Calculated properties

- GeO6Ti2 [P-31m]: DFT (PBEsol) formation energy from the elements -2.59 eV/atom
- lutetium palladium silicide (Lu2Pd2Si) [Immm]: DFT (r2SCAN) formation energy from the elements -0.91 eV/atom
- intermetallic Ti3Co2Ga [P4/mmm]: vdW-DF-cx formation energy from the elements -0.44 eV/atom
- L12-ordered AgCu3: RPA@r2SCAN formation energy from the elements 0.07 eV/atom
- AsCdNZr [R-3m]: DFT (r2SCAN) formation energy from the elements -0.88 eV/atom
- intermetallic Zr2RhZn [Fm-3m]: PET-OMAD-S (machine-learned potential) formation energy from the elements -0.46 eV/atom
- Ge5S2Se2Te [R3m]: PET-MAD-S 1.6 (machine-learned potential) formation energy from the elements -0.13 eV/atom
- Mg3S2Se2Zn [C2]: DFT (LDA) formation energy from the elements -1.16 eV/atom
- mercury chromium fluoride (HgCrF6) [R-3]: DFT (r2SCAN) formation energy from the elements -2.32 eV/atom
- intermetallic La2AlSn [Amm2]: TPSS (remark: doubtful: it includes the strain energy of another functional's geometry) formation energy from the elements -0.61 eV/atom
- Ge3Si7 [R3m]: AM05 formation energy from the elements 0.02 eV/atom
- barium nickel silicide (BaNi2Si) [Pmmn]: hybrid DFT (HSE06) formation energy from the elements -0.47 eV/atom
- zirconium vanadium titanium silicide (Zr2VTiSi4) [Pm]: DFT (LDA) (remark: doubtful: it includes the strain energy of another functional's geometry) formation energy from the elements -0.76 eV/atom
- intermetallic VMnRu2 [P4/mmm]: optB86b-vdW (remark: doubtful: it includes the strain energy of another functional's geometry) formation energy from the elements -0.12 eV/atom
- magnesium mercury oxide (MgHgO2) [Pmmn]: vdW-DF-C09 (remark: doubtful: it includes the strain energy of another functional's geometry) formation energy from the elements -1.65 eV/atom
- Ca3SeTe2 [P-3m1]: DFT (r2SCAN) formation energy from the elements -2.04 eV/atom
- S2SeSr3 [P-3m1]: PET-OMat-S (machine-learned potential) formation energy from the elements -2.12 eV/atom
- scandium zinc gallium oxide (ScZn3GaO6) [R3m]: hybrid DFT (HSE06) formation energy from the elements -2.14 eV/atom
- MoS2Se2W [Cm]: r2SCAN+rVV10 formation energy from the elements -0.86 eV/atom
- intermetallic ScZn3 [P6_3/mmc]: rMS-RPBEl (remark: doubtful: it includes the strain energy of another functional's geometry) formation energy from the elements -0.31 eV/atom
- CdCu2S2Se2Zr [Fmm2]: DFT (LDA) (remark: doubtful: it includes the strain energy of another functional's geometry) formation energy from the elements -0.68 eV/atom
- MoS3TeW [P3m1]: optPBE-vdW formation energy from the elements -0.69 eV/atom
- bismuth indium telluride (BiIn3Te6) [R3m]: rVV10 formation energy from the elements -0.23 eV/atom
- magnesium cadmium mercury selenide (MgCdHgSe3) [Imm2]: PET-MAD-S 1.6 (machine-learned potential) formation energy from the elements -0.83 eV/atom
- Al3In3NP5 [P3m1]: DFT (r2SCAN) formation energy from the elements -0.43 eV/atom
- Ga3InP3Sb [P3m1]: hybrid DFT (HSE06) (remark: doubtful: it includes the strain energy of another functional's geometry) formation energy from the elements -0.33 eV/atom
- CN3TaTi3 [P4/mmm]: DFT (r2SCAN) formation energy from the elements -1.59 eV/atom
- intermetallic Au2Ag3In [P-6m2]: SOGGA formation energy from the elements 0.00 eV/atom
- Pt6ZnSb [Fm-3m]: DFT (r2SCAN) formation energy from the elements -0.29 eV/atom
- TaNb [Cmme]: MS-PBEl formation energy from the elements 0.00 eV/atom
- intermetallic AuAg2Zn [I4/mmm]: rev-vdW-DF2 (remark: doubtful: it includes the strain energy of another functional's geometry) formation energy from the elements -0.10 eV/atom
- As4GaIn4P [Imm2]: r2SCAN+rVV10 formation energy from the elements -0.36 eV/atom